{"compound": "rhombohedral Sc2FeAl3", "space_group": "No. 166", "method": "r2SCAN", "g(EF) [per eV per atom]": 0.75}
{"compound": "orthorhombic CaCu3Al5", "space_group": "No. 63", "method": "r2SCAN", "g(EF) [per eV per atom]": 0.30}
{"compound": "cubic BaNi3As3", "space_group": "No. 223", "method": "r2SCAN", "g(EF) [per eV per atom]": 0.71}
{"compound": "monoclinic Sc5GeO5", "space_group": "No. 12", "method": "r2SCAN", "g(EF) [per eV per atom]": 0.20}
{"compound": "orthorhombic La2Rh4Sb3", "space_group": "No. 64", "method": "r2SCAN", "g(EF) [per eV per atom]": 0.62}
{"compound": "monoclinic NiPd2Se6", "space_group": "No. 12", "method": "r2SCAN+rVV10", "g(EF) [per eV per atom]": 0.27}
{"compound": "tetragonal HfNb2Sn", "space_group": "No. 123", "method": "r2SCAN", "g(EF) [per eV per atom]": 0.65}
{"compound": "monoclinic Ti3Fe5As4", "space_group": "No. 6", "method": "r2SCAN", "g(EF) [per eV per atom]": 0.43}
{"compound": "rhombohedral Ba2PtInO6", "space_group": "No. 166", "method": "r2SCAN", "g(EF) [per eV per atom]": 0.48}
{"compound": "monoclinic La3AuTe2", "space_group": "No. 12", "method": "r2SCAN+rVV10", "g(EF) [per eV per atom]": 0.89}
{"compound": "orthorhombic Au5Sb", "space_group": "No. 65", "method": "r2SCAN", "g(EF) [per eV per atom]": 0.32}
{"compound": "tetragonal Ba2CuAuN", "space_group": "No. 123", "method": "r2SCAN+rVV10", "g(EF) [per eV per atom]": 0.59}
{"compound": "triclinic Sc13Co2", "space_group": "No. 2", "method": "r2SCAN", "g(EF) [per eV per atom]": 0.93}
{"compound": "trigonal YMgAu2Ga2", "space_group": "No. 164", "method": "r2SCAN", "g(EF) [per eV per atom]": 0.44}
{"compound": "Pt3Zn2", "space_group": "P4/mmm", "method": "r2SCAN", "g(EF) [per eV per atom]": 0.39}
{"compound": "cubic RuRh3", "space_group": "No. 221", "method": "r2SCAN", "g(EF) [per eV per atom]": 1.14}
{"compound": "Na6AgBr8", "space_group": "Fm-3m", "method": "r2SCAN+rVV10", "g(EF) [per eV per atom]": 0.35}
{"compound": "orthorhombic Ti3PdZn4", "space_group": "No. 59", "method": "r2SCAN", "g(EF) [per eV per atom]": 0.50}
{"compound": "tetragonal Hf4NiZn", "space_group": "No. 124", "method": "r2SCAN", "g(EF) [per eV per atom]": 1.21}
{"compound": "orthorhombic Mg3Ag2Zn", "space_group": "No. 65", "method": "r2SCAN", "g(EF) [per eV per atom]": 0.26}
{"compound": "tetragonal RuZnSi4", "space_group": "No. 140", "method": "r2SCAN", "g(EF) [per eV per atom]": 0.067}
{"compound": "Sr3Ir2In3", "space_group": "C2/m", "method": "r2SCAN", "g(EF) [per eV per atom]": 0.42}
{"compound": "Y3Sc4", "space_group": "Immm", "method": "r2SCAN", "g(EF) [per eV per atom]": 1.09}
{"compound": "cubic La12MgNi6", "space_group": "No. 204", "method": "r2SCAN", "g(EF) [per eV per atom]": 0.97}